DFT results

Within PBEsol+SOC, Sb substituting for Y in AlB2-type YB2 (space group P6/mmm) (1 in 18) is found to have a density of states within about 0.4 eV of the Fermi level of 0.307 states/eV per atom.
Within DFT (r2SCAN), Pd14BiPbAs4 (space group Cmmm) (remark: doubtful: the cells may differ in a second way, such as a distortion that only some of them made, so their differences needn't come from the stated change) is found to have an energy of mixing from Pd7BiAs2 and Pd7PbAs2 in the I4/mmm structure of 1.025 meV/atom.